{"formula": "PbSr", "sg": "Cmcm", "case": "relaxed using the r2SCAN functional, c the shortest axis and b the longest", "xc": "r²SCAN+SOC", "ballistic conductance per area (across the (111) plane) [×10¹⁵ S/m²]": 0.213}
{"formula": "IrNb", "sg": "Pmma", "xc": "TASK", "remark": "not checked against measurements; the lattice has imaginary phonons at 295 K in one or more functionals", "ballistic conductance per area (across the (001) plane) [×10¹⁵ S/m²]": 0.825, "ballistic conductance per area (across the (100) plane) [×10¹⁵ S/m²]": 0.694, "ballistic conductance per area (across the (010) plane) [×10¹⁵ S/m²]": 0.962, "ballistic conductance per area (across the (110) plane) [×10¹⁵ S/m²]": 0.970, "ballistic conductance per area (across the (101) plane) [×10¹⁵ S/m²]": 0.832, "ballistic conductance per area (across the (011) plane) [×10¹⁵ S/m²]": 1.00}
{"formula": "Ir2LaGe2", "sg": "P4/nmm", "case": "r2SCAN-relaxed structure", "xc": "r²SCAN+SOC", "ballistic conductance per area (across the (001) plane) [×10¹⁵ S/m²]": 0.162, "ballistic conductance per area (across the (100) plane) [×10¹⁵ S/m²]": 0.522, "ballistic conductance per area (across the (110) plane) [×10¹⁵ S/m²]": 0.505, "ballistic conductance per area (across the (101) plane) [×10¹⁵ S/m²]": 0.493, "ballistic conductance per area (across the (111) plane) [×10¹⁵ S/m²]": 0.487}
{"formula": "Bi2Hf", "sg": "Pnnm", "case": "relaxed using the r2SCAN functional, c the shortest axis and b the longest", "xc": "LAK", "remark": "without dispersion, so weakly bound layers or chains may lie too far apart", "ballistic conductance per area (across the (001) plane) [×10¹⁵ S/m²]": 0.114, "ballistic conductance per area (across the (100) plane) [×10¹⁵ S/m²]": 0.0747, "ballistic conductance per area (across the (010) plane) [×10¹⁵ S/m²]": 0.119, "ballistic conductance per area (across the (110) plane) [×10¹⁵ S/m²]": 0.0889, "ballistic conductance per area (across the (101) plane) [×10¹⁵ S/m²]": 0.110, "ballistic conductance per area (across the (011) plane) [×10¹⁵ S/m²]": 0.116}